Computed values

The F_O–F_O complex in monoclinic zirconia (P2₁/c, #14) (charge +1, spin 1/2, on the O site with 3 Zr at a mean 2.09 Å and the O site with 3 Zr at a mean 2.09 Å, about C1 symmetry, nucleus: Zr with 7 O at 2.07 to 2.30 Å, 3.33 Å from the atom with the most spin) was studied in HSE06 hybrid DFT (remark: hardly checked against measurements for such a metal; the orbital term is left out, and may be large; the isotropic part lacks core polarization), where its axial ⁹¹Zr hyperfine coupling b (A∥ = a + 2b) equals -1.21 MHz.